DFT results

[RPBE//rev-vdW-DF2] (CH3)2NNH2* dissociation into N(CH3)2* and NH2* on Ru(0001) with 2.9 preadsorbed CH2CHCH2 per nm², 1.02 nm² surface supercell (remark: any barrier to entering the layer is left out): Ea,app (from the gas-phase reactant) = 1.11 eV
[RPBE//rev-vdW-DF2] CH3CH2OH* → CH3CHOH* + H* on Ir(111) with 2.5 Me-amd per nm², 1.61 nm² cell, Me-amd: N,N'-dimethylacetamidinate (remark: any barrier to entering the layer is left out): Ea,app (from the gas-phase reactant) = 1.34 eV
[rev-vdW-DF2] the reaction Mo((CH3)3CN)2(N(CH3)2)2* → Mo((CH3)3CN)2(N(CH3)2)* + N(CH3)2* on Mo(321) precovered with 1.8 (CH3)3CN per nm², 1.67 nm² cell (remark: this method missed its lab check on clean surfaces' barriers): Ea,app (from the gas-phase reactant) = -3.24 eV, ETS(covered) − ETS(clean), both relative to the gas phase = 1.18 eV